* orthorhombic Cs3Au3Sb2 (Cmcm): r2SCAN crystal density 6.29 g/cc, energy relative to competing phases -44 meV/atom